{"compound": "Rh(CH2CHCH2)3(ads) → Rh(CH2CHCH2)2(CH2CHCH)(ads) + H(ads) on the Rh(211) surface", "method": "optB88-vdW//rev-vdW-DF2", "remark": "the same calculation in rev-vdW-DF2 missed its lab check; it probably has a faster way to split", "activation energy from the adsorbed reactant [eV]": 0.54, "transition-state energy referenced to the vapor-phase reactant [eV]": -3.62}
{"compound": "decomposition of adsorbed CCHCHCCHO to adsorbed CCHCHC and adsorbed HCO on the Ir(111) surface", "method": "rev-vdW-DF2", "remark": "this method missed its lab check", "activation energy from the adsorbed reactant [eV]": 0.66}
{"compound": "the reaction cyclo[C(CCH)CCHCHCHCH]* → cyclo[C(C)CCHCHCHCH]* + CH* on Ru(10-15)", "method": "RPBE//rev-vdW-DF2", "activation energy from the adsorbed reactant [eV]": 1.01}
{"compound": "the reaction SiHN(CH3)2* → SiN(CH3)2* + H* on Mo(110)", "method": "rev-vdW-DF2", "remark": "this method missed its lab check", "activation energy from the adsorbed reactant [eV]": 0.02}
{"compound": "reaction SiOCH(CH3)2* → CH3CH(CH3)O* + Si* on Si-terminated C49-TiSi2(021) (axes a < c < b)", "method": "r2SCAN+rVV10//rev-vdW-DF2", "remark": "the same calculation in rev-vdW-DF2 missed its lab check", "activation energy from the adsorbed reactant [eV]": 1.00}
{"compound": "CCHCHCHCHO(ads) → CCHCHCHCO(ads) + H(ads) on the Ni(111) surface", "method": "optB88-vdW//rev-vdW-DF2", "remark": "the same calculation in rev-vdW-DF2 missed its lab check", "activation energy from the adsorbed reactant [eV]": 0.71}
{"compound": "the reaction cyclo[CH(SiCl2)CHCHCHCH]* → (Cp)* + SiCl2* on Si-terminated hexagonal MoSi2(10-11)", "method": "rev-vdW-DF2", "remark": "this method missed its lab check", "activation energy from the adsorbed reactant [eV]": 1.08}
{"compound": "bond-breaking step that turns adsorbed CH3CH2CH2 into adsorbed CH3CHCH2 plus hydrogen adatom on Ni/Si-terminated NiSi(111)", "method": "RPBE//rev-vdW-DF2", "remark": "the barrier may be too low, as DFT didn't follow the whole path", "activation energy from the adsorbed reactant [eV]": 1.61}